DFT results

DD-RSH-CAM run on triclinic ordered GeSe0.25S0.75 [P-1], Ge-site Pb (Pb_{Ge}), atomically ordered alloy, substitution at the 2i Wyckoff site, 3 neighbouring S atoms, average site–S distance 2.44 Å finished: dNN(Pb–S) at q = 0 = 2.75 Å, Pb off-site displacement, q = 0 = 0.24 Å